First-principles data

| compound | symmetry | method | a [Å] | cell parameter along the b axis [Å] | length of lattice vector c [Å] |
|---|---|---|---|---|---|
| TiCuAl2 intermetallic | Cm, No. 8 | r2SCAN | 4.835 | 2.792 | 9.030 |